The reaction EtI → I* + C2H5* (EtI = iodoethane) on pristine (100) surface of TiN (1.16 nm² supercell) was studied in optB88-vdW//r2SCAN+rVV10 (remark: not checked against measurements), where its ΔEr for forming the adsorbed products from the non-interacting reactants equals -1.95 eV.
The reaction [C6H5O]* + HfCl4 → Cl* + [C6H5O]HfCl3 at a full inhibitor layer of phenol (bound by phenol → C6H5O* + H*; 1.7 per nm²), less one molecule per cell, on a-Si₃N₄ slab terminated by NH₂ (4.3 nm⁻²) and NH (4.3 nm⁻²) (1.16 nm² supercell) was studied in r2SCAN+rVV10 (remark: not checked against measurements; its edge-sharing tetrahedra may be unusually reactive; one patch of a glass that a learned potential made; the slab has a lower form), where its ΔEr for forming the adsorbed products from the non-interacting reactants equals -0.93 eV and its ΔE_rxn (separated reactants → separated products) equals 0.32 eV.